First-principles data

| Compound | Symmetry | Functional | Result |
|---|---|---|---|
| rock-salt TlBr | Fm-3m | r2SCAN+rVV10 | mean Bader basin volume (Tl) 32.9 Å³; mean Bader basin volume (Br) 39.0 Å³ |
| orthorhombic RbCe2CuTe4 | Cmcm | r2SCAN+rVV10 | mean Bader basin volume (Rb) 28.4 Å³; mean Bader basin volume (Ce) 22.7 Å³; mean Bader basin volume (Cu) 16.9 Å³; mean Bader basin volume (Te) 45.8 Å³ |
| rhombohedral Sr2Cu6Zn3 | R-3c | r²SCAN | mean Bader basin volume (Sr) 17.9 Å³; mean Bader basin volume (Cu) 17.7 Å³; mean Bader basin volume (Zn) 15.4 Å³ |
| pyrite-type ZnS2 | - | r²SCAN | mean Bader basin volume (Zn) 11.1 Å³; mean Bader basin volume (S) 20.8 Å³ |
| C10H18I2O4Sn | C2/c | r2SCAN+rVV10 | mean Bader basin volume (Sn) 15.7 Å³; mean Bader basin volume (H) 6.8 Å³; mean Bader basin volume (C) 8.7 Å³; mean Bader basin volume (O) 15.6 Å³; mean Bader basin volume (I) 52.3 Å³ |
| orthorhombic V5Ir2Pt4 | Pbam | r²SCAN | mean Bader basin volume (V) 9.4 Å³; mean Bader basin volume (Ir) 17.6 Å³; mean Bader basin volume (Pt) 19.0 Å³ |
| rhombohedral Au3In3Sb | R-3 | r²SCAN | mean Bader basin volume (Au) 26.6 Å³; mean Bader basin volume (In) 22.4 Å³; mean Bader basin volume (Sb) 25.3 Å³ |
| monoclinic La2IrO6 | P21/c | r²SCAN | mean Bader basin volume (La) 18.2 Å³; mean Bader basin volume (Ir) 10.3 Å³; mean Bader basin volume (O) 14.2 Å³ |
| Sc5RhAg4 | P4/mmm | r²SCAN | mean Bader basin volume (Sc) 11.7 Å³; mean Bader basin volume (Rh) 25.8 Å³; mean Bader basin volume (Ag) 27.0 Å³ |
| Ti5GaAs2 | I4/mcm | r²SCAN | mean Bader basin volume (Ti) 11.9 Å³; mean Bader basin volume (Ga) 19.8 Å³; mean Bader basin volume (As) 23.2 Å³ |
| monoclinic RbGdSiSe4 | P21 | r2SCAN+rVV10 | mean Bader basin volume (Rb) 28.8 Å³; mean Bader basin volume (Gd) 17.7 Å³; mean Bader basin volume (Si) 7.7 Å³; mean Bader basin volume (Se) 36.6 Å³ |
| orthorhombic Mg3PN | Pnma | r²SCAN | mean Bader basin volume (Mg) 5.5 Å³; mean Bader basin volume (P) 35.9 Å³; mean Bader basin volume (N) 19.7 Å³ |
| tetragonal Ca2Ir3PtSi4 | P-4m2 | r²SCAN | mean Bader basin volume (Ca) 12.4 Å³; mean Bader basin volume (Ir) 25.1 Å³; mean Bader basin volume (Pt) 22.1 Å³; mean Bader basin volume (Si) 11.5 Å³ |
| monoclinic La4SiTe2Se | P2/m | r2SCAN+rVV10 | mean Bader basin volume (La) 24.2 Å³; mean Bader basin volume (Si) 36.6 Å³; mean Bader basin volume (Te) 42.5 Å³; mean Bader basin volume (Se) 34.1 Å³ |
| tetragonal AgGaSnS4 | I-4 | r2SCAN+rVV10 | mean Bader basin volume (Ag) 21.7 Å³; mean Bader basin volume (Ga) 12.5 Å³; mean Bader basin volume (Sn) 18.4 Å³; mean Bader basin volume (S) 28.2 Å³ |
| orthorhombic CaAgSi2 | Cmcm | r²SCAN | mean Bader basin volume (Ca) 13.9 Å³; mean Bader basin volume (Ag) 20.1 Å³; mean Bader basin volume (Si) 22.2 Å³ |
| hexagonal LaCuAs | P63/mmc | r²SCAN | mean Bader basin volume (La) 22.7 Å³; mean Bader basin volume (Cu) 16.8 Å³; mean Bader basin volume (As) 24.9 Å³ |
| Ba2V2O7 | C2/m | r²SCAN | mean Bader basin volume (Ba) 26.5 Å³; mean Bader basin volume (V) 7.8 Å³; mean Bader basin volume (O) 18.9 Å³ |
| Sr4YMg5 | P4/mmm | r²SCAN | mean Bader basin volume (Sr) 25.4 Å³; mean Bader basin volume (Y) 26.8 Å³; mean Bader basin volume (Mg) 43.9 Å³ |
| orthorhombic VFeP | Pnma | r²SCAN | mean Bader basin volume (V) 9.3 Å³; mean Bader basin volume (Fe) 10.2 Å³; mean Bader basin volume (P) 14.3 Å³ |
| tetragonal RhRuTaO6 | P42nm | r²SCAN | mean Bader basin volume (Rh) 11.5 Å³; mean Bader basin volume (Ru) 10.8 Å³; mean Bader basin volume (Ta) 9.1 Å³; mean Bader basin volume (O) 11.2 Å³ |
| CsCaAsS4 | P21/m | r2SCAN+rVV10 | mean Bader basin volume (Cs) 38.0 Å³; mean Bader basin volume (Ca) 13.9 Å³; mean Bader basin volume (As) 13.6 Å³; mean Bader basin volume (S) 32.3 Å³ |
| monoclinic SiSb | C2/m | r2SCAN+rVV10 | mean Bader basin volume (Si) 20.9 Å³; mean Bader basin volume (Sb) 35.1 Å³ |
| monoclinic Au3InGaSn | P21/m | r²SCAN | mean Bader basin volume (Au) 23.0 Å³; mean Bader basin volume (In) 19.1 Å³; mean Bader basin volume (Ga) 14.2 Å³; mean Bader basin volume (Sn) 20.2 Å³ |